gaseous SiMeEt, name: ethyl(methyl)silicon by binary-encounter-Bethe (BEB) theory on G0W0 levels//ωB97X-D3(BJ) (remark: not checked against measurements) => total electron-impact ionization cross section at 10 eV 0.518 Å², total electron-impact ionization cross section at 12 eV 1.24 Å², total electron-impact ionization cross section at 15 eV 2.71 Å², total electron-impact ionization cross section at 20 eV 5.93 Å², total electron-impact ionization cross section at 30 eV 10.2 Å², total electron-impact ionization cross section at 50 eV 13.1 Å²
gaseous LaCl2(NHtBu), name: (tert-butylamido)dichlorolanthanum by binary-encounter-Bethe (BEB) theory on G0W0 levels//ωB97X-D3(BJ) (remark: not checked against measurements) => total electron-impact ionization cross section at 10 eV 0.188 Å², total electron-impact ionization cross section at 12 eV 1.30 Å², total electron-impact ionization cross section at 15 eV 4.84 Å², total electron-impact ionization cross section at 20 eV 11.0 Å², total electron-impact ionization cross section at 30 eV 19.3 Å², total electron-impact ionization cross section at 50 eV 25.9 Å²
gaseous BCl2(hmds), name: (bis(trimethylsilyl)amino)dichloroborane by binary-encounter-Bethe (BEB) theory on Hartree-Fock orbitals with an ωB97M-V threshold (remark: not checked against measurements) => total electron-impact ionization cross section at 10 eV 0.0872 Å², total electron-impact ionization cross section at 12 eV 0.421 Å², total electron-impact ionization cross section at 15 eV 2.89 Å², total electron-impact ionization cross section at 20 eV 10.4 Å², total electron-impact ionization cross section at 30 eV 21.2 Å², total electron-impact ionization cross section at 50 eV 30.2 Å²
gaseous GaH2(NMe2), name: (dimethylamido)dihydridogallium by binary-encounter-Bethe (BEB) theory on G0W0 levels//ωB97X-D3(BJ) (remark: not checked against measurements) => total electron-impact ionization cross section at 10 eV 0.229 Å², total electron-impact ionization cross section at 12 eV 0.693 Å², total electron-impact ionization cross section at 15 eV 1.93 Å², total electron-impact ionization cross section at 20 eV 4.71 Å², total electron-impact ionization cross section at 30 eV 8.63 Å², total electron-impact ionization cross section at 50 eV 11.8 Å²